Computed values

Within DFT (PBEsol), chalcopyrite CuBSe2 (space group I-42d) is found to have an E_form of -0.1 eV per atom.

Within r²SCANh, monoclinic Y7RhNb8O32 (space group C2) (no spin) is found to have an E_form of -3.3 eV per atom.

hexagonal Ti5P3 (space group P63/mcm) was studied in DFT (r2SCAN), where its E_form equals -1.2 eV per atom.

monoclinic TiFe15P64 (space group C2) was studied in DFT (r2SCAN), where its E_form equals -0.3 eV per atom.

cubic Co2NbSi (space group Fm-3m) was studied in DFT (r2SCAN), where its E_form equals -0.4 eV per atom.

orthorhombic Tm3Al4 (space group Cmcm) was studied in DFT (r2SCAN), where its E_form equals -0.4 eV per atom.

orthorhombic Fe3NiP2 (space group Amm2) was studied in DFT (r2SCAN), where its E_form equals -0.4 eV per atom.

Within DFT (r2SCAN), TaFeB (space group P-62m) is found to have an E_form of -0.6 eV per atom.

tetragonal Zr2H3 (space group P42/mcm) was studied in DFT (r2SCAN), where its E_form equals -0.6 eV per atom.

Measurements on Sr3P2 (phase not stated) find a formation enthalpy of -152 kcal/mol (298 K). Within hybrid DFT (HSE06), rhombohedral Sr3P2 (space group R-3) is found to have an E_form of -1.2 eV per atom.

monoclinic SrCa5Pb2Br16 (space group Cm) was studied in HSEsol, where its E_form equals -1.9 eV per atom.

Within DFT (r2SCAN), monoclinic Mg6AgIn3 (space group P21/m) is found to have an E_form of -0.1 eV per atom.

Within r²SCAN+rVV10, Na2HgSe2 (space group I4/mmm) is found to have an E_form of -0.8 eV per atom.

Within r²SCAN+rVV10, orthorhombic Cs2Mn3S4 (space group Ibam) is found to have an E_form of -1.3 eV per atom.

Within DFT (PBEsol), Ru3Ge (space group P4/mmm) is found to have an E_form of 0.0 eV per atom.

Within r²SCAN+rVV10, MgZn4Te5 (space group I-4) is found to have an E_form of -0.6 eV per atom.

Within DFT (r2SCAN), monoclinic Zn2As2O7 (space group C2/m) is found to have an E_form of -1.5 eV per atom.

Within r²SCAN+U+rVV10, monoclinic Pb2Mn3O8 (space group C2/m) is found to have an E_form of -1.7 eV per atom.

monoclinic LaNb(PO4)2(SO4) (space group Cc) was studied in r²SCAN+rVV10, where its E_form equals -2.5 eV per atom.

Within DFT (r2SCAN), triclinic Li6Be3(BO3)4 (space group P-1) is found to have an E_form of -2.6 eV per atom.

orthorhombic Sm2ZnGa3 (space group Fmmm) was studied in DFT (r2SCAN), where its E_form equals -0.7 eV per atom.

Within DFT (r2SCAN), Mn2GaC MAX phase is found to have an E_form of -0.2 eV per atom.

monoclinic C2H6O2Se (space group C2/c) was studied in r²SCAN+rVV10, where its E_form equals -0.4 eV per atom.

orthorhombic Cs3AuPb4 (space group Pmmn) was studied in DFT (r2SCAN), where its E_form equals -0.4 eV per atom.

Within DFT (r2SCAN), InAsTe (space group Pnma) is found to have an E_form of -0.3 eV per atom.

rhombohedral Pb24NiSn7Te32 (space group R3m) was studied in r²SCAN+rVV10, where its E_form equals -0.4 eV per atom.

monoclinic Ca3Ga2N4 (space group C2/c) was studied in r²SCAN+rVV10, where its E_form equals -1.0 eV per atom.

monoclinic Zn8Ta7O24(AsO4) (space group Cm) was studied in r²SCANh, where its E_form equals -2.4 eV per atom.

rhombohedral Pt3CuAs8 (space group R-3) was studied in r²SCAN+rVV10, where its E_form equals -0.4 eV per atom.

rhombohedral LuY15Ge16O56 (space group R-3m) was studied in DFT (r2SCAN), where its E_form equals -2.9 eV per atom.

tetragonal NaLa3GeMo3O16 (space group P-4) was studied in hybrid DFT (HSE06), where its E_form equals -2.6 eV per atom.

orthorhombic RbFe2Se3 (space group Cmcm) was studied in DFT (r2SCAN), where its E_form equals -0.8 eV per atom.